Calculated properties

TiN (Fm-3m), cleavage through a sheet of interstitial O in the (100) plane, 2.79 O per nm² or 1 per 4 primitive cells of the plane, neutral cell, cut between atomic planes 2.12 Å apart, with Ti and N outermost on both sides
functional: r2SCAN
rigid decohesion energy at an opening of 2.2 Å: 2.344 J m-2
energy per unit area to pull the two halves far apart without relaxation: 2.619 J m-2

gaseous SH(NEt2), name: (diethylamido)hydridosulfur
functional: binary-encounter-Bethe (BEB) theory on G0W0 levels//ωB97X-D3(BJ)
remark: this method missed its lab check
maximum total electron-impact ionization cross section: 18.5 Å²